{"compound": "gamma-trigermanium tetranitride(100) slab", "system": "outermost layer a half-occupied layer of Ge, subsurface Ge2N4, from the bulk band edges", "method": "DFT-HSE06", "ionisation energy [eV]": 6.9}